Computed values

With r2SCAN+rVV10, we obtain for the short-circuited TiN(111)/Pca2_1-Hf0.5Zr0.5O2(001)/TiN(111) heterostructure with each electrode terminated by its Ti plane (8 cation planes thick, ordered alloy, rock-salt TiN strained to fit the film, abrupt single-domain model, polarization counted from cubic fluorite, polarized from bottom to top, with one O vacancy between cation planes 6 and 7 from the bottom, on a site that is fourfold in the bulk, one per 79 Å², neutral cell) (remark: not checked against measurements; the film became distorted at an interface) a formation energy of a vacancy with respect to O2 at 0 K, without correction of 6.17 eV, an electrons transferred from defect to bottom-electrode atoms (Bader) of -0.01 and an excess Bader electron count due to the defect, summed over the top electrode's own atoms of -0.03.
With PBEsol with a finer k-mesh on r2SCAN+rVV10 geometries, we obtain for (111)-oriented polar orthorhombic Hf0.5Zr0.5O2 (space group Pca2_1) between short-circuited (0001)-oriented ruthenium electrodes (6 cation planes thick, ordered alloy, hcp Ru strained to fit the film, abrupt single-domain model, polarization counted from cubic fluorite, polarized from bottom to top, with one O vacancy just under cation plane 3 from the bottom (by its place in the cubic fluorite), on a site that is fourfold in the bulk, one per 45 Å², neutral cell) (remark: not checked against measurements) a formation energy of a vacancy with respect to O2 at 0 K, without correction of 6.07 eV.
With LDA on r2SCAN+rVV10 geometries, we obtain for a shorted capacitor of polar (Pca21) Hf0.5Zr0.5O2 (111) between Pt(111) electrodes (6 cation planes thick, ordered alloy, fcc Pt strained to fit the film, abrupt single-domain model, polarization counted from cubic fluorite, polarized from bottom to top, with one O vacancy in the outermost layer at the bottom interface, one per 45 Å², neutral cell) (remark: not checked against measurements; an electrode reconstructed) a formation energy of a vacancy with respect to O2 at 0 K, without correction of 2.69 eV.
With PBEsol with a finer k-mesh on r2SCAN+rVV10 geometries, we obtain for a polar orthorhombic Hf0.5Zr0.5O2(111) thin film (space group Pca2_1) with rhodium (111) top and bottom electrodes shorted together (6 cation planes thick, ordered alloy, fcc Rh strained to fit the film, abrupt single-domain model, polarization counted from cubic fluorite, polarized from bottom to top, with one O vacancy just above cation plane 5 from the bottom (by its place in the cubic fluorite), on a site that is fourfold in the bulk, one per 45 Å², neutral cell) (remark: not checked against measurements) a formation energy of a vacancy with respect to O2 at 0 K, without correction of 5.35 eV.
Calculations on a shorted capacitor of polar (Pca21) Hf0.5Zr0.5O2 (001) between Mo(110) electrodes (8 cation planes thick, ordered alloy, bcc Mo strained to fit the film, abrupt single-domain model, polarization counted from cubic fluorite, polarized from bottom to top, with one O vacancy between cation planes 6 and 7 from the bottom, on a site that is threefold in the bulk, one per 79 Å², neutral cell) with LDA on r2SCAN+rVV10 geometries (remark: not checked against measurements) yield a formation energy of a vacancy with respect to O2 at 0 K, without correction of 6.82 eV.